First-principles data

VSnS2Se2 (P-3m1), Cr substituting for V, 1 in 4 by r2SCAN+rVV10 => substitutional energy 0.55 eV
CoYSi (No. 129) by HSE06 (remark: doubtful: it includes the strain energy of another functional's geometry) => formation energy per atom -0.67 eV per atom
Hf2ZnN, (11-20) film, about 10 Å thick (on the ordered crystal's own axes), with Mn for the outermost Zn by HSE03 => calculated bandgap energy 0.00 eV
AlIn₅As₂Sb₄ (No. 1), neutral vacancy on the In sublattice (V_In) (site 1 of 5), pure-element reservoirs, 36-atom supercell by HSE06 (remark: doubtful: it includes the strain energy of another functional's geometry) => formation energy 3.85 eV
AgYBaTe₃ (No. 63), As replacing Te (As_Te) (3-fold site), site fraction 1/18 by TM (remark: doubtful: it includes the strain energy of another functional's geometry) => substitutional energy 1.54 eV
InGaAl2O6 (C2/c), (001) surface, 10.4 Å film by WC (remark: doubtful: it includes the strain energy of another functional's geometry) => surface energy γ 1.25 J/m^2
InPtRhHf, film, in (100) orientation,, approximately 8 Å thick by HSE06 => calculated bandgap energy 0.00 eV
BaYCuSe3 (P21/m) by r2SCAN+SOC => calculated Eg^dir 0.902 eV
ZnIr₃ (No. 139), Ag replacing Zn (Ag_Zn), site fraction 1/8 by r2SCAN+SOC => DOS within ~0.4 eV of EF 0.646 states/eV per atom
NaHF₂ (sodium hydrogen difluoride) (No. 58), Hg replacing Na (Hg_Na), site fraction 1/8 by LDA (remark: doubtful: it includes the strain energy of another functional's geometry) => substitutional energy 4.96 eV
fct PtCo, Hf replacing Co (Hf_Co), site fraction 1/16 by HSE06 (remark: doubtful: it includes the strain energy of another functional's geometry) => substitutional energy -3.14 eV
Y2PdGe (P21/m) by LDA => DOS within ~0.2 eV of EF 0.417 states/eV per atom